First-principles data

Calculations on a (10-15) grain boundary in Ru with C in hole 1 with r2SCAN meta-GGA yield an excess volume of 0.367 Å and a specific resistance of 0.688 fΩ m².

Calculations on a Σ9(114) grain boundary in Mo with S at interstitial site 1, O at interstitial site 3 and S at the tight substitutional site with r2SCAN meta-GGA yield an excess volume of 1.64 Å and a specific resistance of 1.931 fΩ m².

With r2SCAN meta-GGA, we obtain for the Ru (21-30) grain boundary with substitutional O at the loose site an excess volume of 0.851 Å and a specific resistance of 0.697 fΩ m².

Calculations on Σ9(114) W with S_i at GB site 1 with r2SCAN meta-GGA yield an excess volume of 0.750 Å and a specific resistance of 1.765 fΩ m².

With r2SCAN meta-GGA, we obtain for Co Σ11(113) GB + F_Co at the loose site an excess volume of 1.16 Å and a specific resistance of 2.245 fΩ m².

Calculations on a Σ3(112) grain boundary in W with Si in hole 1 with r2SCAN meta-GGA yield an excess volume of 1.14 Å and a specific resistance of 1.950 fΩ m².

Calculations on the rhodium Σ19(331) boundary with O incorporated interstitially at position no. 1 with r2SCAN meta-GGA yield an excess volume of 0.641 Å and a specific resistance of 0.614 fΩ m².

Calculations on a Σ3(112) grain boundary in W with H in hole 1 with r2SCAN meta-GGA yield an excess volume of 0.185 Å and a specific resistance of 1.038 fΩ m².